Calculated properties

[DFT-HSE06] monoclinic europium oxysulfate (No. 15): theoretical lowest direct bandgap = 3.00 eV